First-principles data

crystal & symmetry & case & functional & remark & result \\
\hline
Bi2TeS2 & No. 160 & N_{Te} & r2SCAN+rVV10 with HSE06 band edges & further charges may be stable & trap level Et − Ev (+/-) 0.06 eV; trap depth Ec − Et (+/-) 1.10 eV \\
CdAs2 & I4122 & O on As's site & r2SCAN+rVV10 with HSE06 band edges & further charges may be stable & trap level Et − Ev (+/0) 0.92 eV; donor ionization energy (+/0) 0.01 eV \\
zinc silicate phase II & - & H_{i} & r2SCAN with HSE06 band edges & - & trap level Et − Ev (+/-) 4.05 eV; trap depth Ec − Et (+/-) 0.69 eV \\
Au3NbTe4 (gold niobium telluride) & No. 215 & Co_{Nb} & r2SCAN+rVV10 with HSE06 band edges & - & acceptor ionization energy (0/-) 0.31 eV; trap depth Ec − Et (0/-) 1.26 eV; trap level Et − Ev (-/3-) 0.71 eV; trap depth Ec − Et (-/3-) 0.86 eV \\
orthorhombic perovskite BTO & - & v_{Ba} & hybrid DFT (HSE06) & By its imaginary polar vibration the perfect crystal would distort at 0 K, and these numbers are for the undistorted form & trap level Et − Ev (2+/+) 0.90 eV; trap depth Ec − Et (2+/+) 3.02 eV \\
InGaZnO4 (IGZO) & No. 10 & (v_{Zn} + Sn_{In}) complex, an ordered alloy & hybrid DFT (HSE06) & the host may rearrange around Sn_In–v_Zn(+1); Sn_In–v_Zn can rearrange into a lower defect & trap level Et − Ev (+/-) 0.85 eV; trap depth Ec − Et (+/-) 2.13 eV \\
SrCu2O2 (strontium copper oxide) & No. 141 & F_{O} & hybrid DFT (HSE06) & further charges may be stable & trap level Et − Ev (+/-) 2.13 eV; trap depth Ec − Et (+/-) 1.06 eV \\
La2MgNiO6 (lanthanum magnesium nickel oxide) & No. 148 & v_{O} & r2SCAN with HSE06 band edges & further charges may be stable & trap level Et − Ev (2+/+) 1.04 eV; trap depth Ec − Et (2+/+) 1.63 eV; trap level Et − Ev (+/0) 2.22 eV; donor ionization energy (+/0) 0.46 eV \\
Ba4Ga2O7 (barium gallium oxide) & No. 14 & Ba_{i} & hybrid DFT (HSE06) & further charges may be stable & trap level Et − Ev (2+/0) 4.02 eV; trap depth Ec − Et (2+/0) 1.02 eV \\
aragonite CaCO3 & Pnma & Pr on Ca's site & hybrid DFT (HSE06) & 4f levels left out & trap level Et − Ev (+/-) 4.33 eV; trap depth Ec − Et (+/-) 1.89 eV \\
half-Heusler yttrium palladium bismuthide & - & H_{i} & r2SCAN with HSE06 band edges & - & acceptor ionization energy (0/-) 0.01 eV; trap depth Ec − Et (0/-) 0.30 eV \\
β-niobium oxynitride & - & W_{Nb} & hybrid DFT (HSE06) & further charges may be stable & trap level Et − Ev (+/0) 2.34 eV; donor ionization energy (+/0) 0.43 eV \\
YBS3O12 & No. 15 & Cl_{O}, site 8f at 0.15 0.15 0.32 & hybrid DFT (HSE06) & - & trap level Et − Ev (+/-) 3.50 eV; trap depth Ec − Et (+/-) 4.06 eV \\
2H-molybdenum disulphide & - & Be_{Mo} & r2SCAN+rVV10 with HSE06 band edges & further charges may be stable & acceptor ionization energy (0/-) 0.43 eV; trap depth Ec − Et (0/-) 1.04 eV; trap level Et − Ev (-/2-) 1.14 eV; trap depth Ec − Et (-/2-) 0.33 eV \\
CuHg2GaS4 & I-4 & interstitial H & r2SCAN with HSE06 band edges & - & trap level Et − Ev (+/0) 0.97 eV; donor ionization energy (+/0) 0.00 eV \\
pre-perovskite PTO & No. 87 & Ti_{Pb} & hybrid DFT (HSE06) & further charges may be stable & trap level Et − Ev (2+/+) 2.75 eV; trap depth Ec − Et (2+/+) 0.77 eV \\
Cu2GeS3 (copper germanium sulfide) & No. 44 & Al_{Ge} & hybrid DFT (HSE06) & - & acceptor ionization energy (0/-) 0.04 eV; trap depth Ec − Et (0/-) 0.61 eV \\
BaTa6O16 (barium tantalum oxide) & No. 38 & v_{O}, site 2a at 0 0 0.19 & DD-RSH-CAM & further charges may be stable; By its imaginary polar vibration the perfect crystal would distort at 0 K, and these numbers are for the undistorted form & trap level Et − Ev (2+/+) 4.27 eV; trap depth Ec − Et (2+/+) 0.49 eV \\
beta-silicon nitride & No. 176 & (B_{Si} + B_{Si}) complex & DFT (r2SCAN) & the host may rearrange around B_Si–B_Si(+1); the host may rearrange around B_Si–B_Si(0) & trap level Et − Ev (+/0) 0.04 eV \\
gamma-tricalcium phosphate & - & v_{O}, site 18h at 0.16 0.84 0.57 & hybrid DFT (HSE06) & further charges may be stable & trap level Et − Ev (2+/0) 3.53 eV; trap depth Ec − Et (2+/0) 3.95 eV \\
ScTiSbO6 & No. 163 & Mg_{Sc} & DD-RSH-CAM & - & acceptor ionization energy (0/-) 1.71 eV; trap depth Ec − Et (0/-) 4.07 eV \\
Ag2GaBSe4 & No. 82 & Si_{B} & hybrid DFT (HSE06) & - & trap level Et − Ev (+/0) 1.92 eV; donor ionization energy (+/0) 0.02 eV \\
Al8SbAs7 & F-43m & Sb on Al's site, site 16e at 0.62 0.62 0.62 & r2SCAN with HSE06 band edges & further charges may be stable & trap level Et − Ev (2+/+) 0.51 eV; trap depth Ec − Et (2+/+) 1.15 eV; trap level Et − Ev (+/0) 1.02 eV; donor ionization energy (+/0) 0.63 eV \\
ordered In0.25Ga0.75N & No. 8 & v_{In} & hybrid DFT (HSE06) & further charges may be stable & acceptor ionization energy (0/-) 1.32 eV; trap depth Ec − Et (0/-) 0.86 eV; trap level Et − Ev (-/2-) 1.73 eV; trap depth Ec − Et (-/2-) 0.45 eV \\
2H-tungsten diselenide & No. 194 & Sc_{W} & hybrid DFT (HSE06) & further charges may be stable & acceptor ionization energy (0/-) 0.46 eV; trap depth Ec − Et (0/-) 1.06 eV; trap level Et − Ev (-/2-) 0.90 eV; trap depth Ec − Et (-/2-) 0.62 eV \\
zinc-blende beryllium telluride & - & Li_{i} & r2SCAN with HSE06 band edges & - & trap level Et − Ev (+/0) 2.62 eV; donor ionization energy (+/0) 0.08 eV \\
AgCd2AlTe4 (silver cadmium aluminum telluride) & No. 121 & In_{Cd} & hybrid DFT (HSE06) & further charges may be stable & trap level Et − Ev (+/-) 1.70 eV; trap depth Ec − Et (+/-) 0.13 eV \\
ordered W0.5Mo0.5Se2 & No. 187 & Se_{W} & r2SCAN+rVV10 with HSE06 band edges & further charges may be stable & acceptor ionization energy (0/-) 0.88 eV; trap depth Ec − Et (0/-) 0.54 eV \\
ordered CuGaSe1.5S0.5 & No. 5 & Pm_{Cu} & hybrid DFT (HSE06) & further charges may be stable; 4f levels left out & trap level Et − Ev (2+/0) 1.27 eV; trap depth Ec − Et (2+/0) 0.26 eV \\
Cu2ScGaO4 & P-3m1 & Cu on Sc's site & r2SCAN with HSE06 band edges & further charges may be stable & trap level Et − Ev (-/2-) 2.40 eV; trap depth Ec − Et (-/2-) 0.12 eV \\
ordered ZnTe0.5S0.5 & No. 8 & Li_{Zn}, site 2a at 0.74 0 0.2 & hybrid DFT (HSE06) & - & acceptor ionization energy (0/-) 0.05 eV; trap depth Ec − Et (0/-) 2.06 eV \\
alpha-quartz silica & No. 154 & (F_{i} + P_{Si}) complex & DFT (r2SCAN) & P_Si–F_i(0) is lower with its parts further apart & trap level Et − Ev (+/0) 0.32 eV \\